Calculated properties

We ran DFT (r2SCAN) on neutral V_Fr in rhombohedral FrRb2Ag3Sb2 in R-3m, #166 (32-atom cell) (remark: doubtful) and found that its total magnetic moment per cell is 0.971 μ_B. When hexagonal In3BN4 in P63mc, #186 is calculated with r2SCAN+D4, the theoretical widest band gap in the vicinity of the Fermi level is 0.425 eV and the theoretical ε(lowest unoccupied) − ε(highest occupied) is 0.425 eV. When tetragonal TiMo2Al2 in P4/mbm, #127 is calculated with DFT (LDA), the density of states N(E) averaged over approximately EF ± 0.4 eV is 0.448 states/eV per atom. When Cr_Zn in zinc-blende ZnS (1 in 16) is calculated with hybrid DFT (HSE06) (remark: doubtful: it includes the strain energy of another functional's geometry), the energy of substitution is 1.0 eV.